Computed values

When rhombohedral Pt6S7O [R32] is calculated with PBEsol (remark: doubtful: the cell and its end members may not have kept one structure), the ΔE_mix vs. Pm-3n Pt3O4 and Pm-3n Pt3S4 is 35.70 meV/atom.